Computed values

scheelite-type HfSiO4 (I41/a)
functional: r2SCAN, of the electrons alone, at long wavelengths
refractive index: 2.006
birefringence: 0.013

orthorhombic Cs2Be3S4 (C222)
functional: DFT-PBE
magnetic moment: 0.0 μB per atom